Simulation summary

According to transition-state theory on rev-vdW-DF2//r²SCAN+rVV10, the reaction [C2H3O2]* + Ru(EtCp)(dmpd) → dmpd* + [C2H3O2]Ru(EtCp) (Ru(EtCp)(dmpd) = (2,4-dimethylpentadienyl)(ethylcyclopentadienyl)ruthenium) at a full inhibitor layer of acetic acid (bound by AcOH + OH* → C2H3O2* + H2O; 3.4 per nm²), less one molecule per cell, on a-SiO2 (4.1 OH/nm²) (1.45 nm² slab cell, gas phase at 10 Pa) (remark: not checked against measurements; a higher saddle may lie on the way; from a constrained structure, not a true saddle; one patch of a glass that a learned potential made; the slab has a lower form; with estimated vibrations) has a log k (base 10, k in s⁻¹) for the surface reaction from the adsorbed state at 250 °C of -27.5.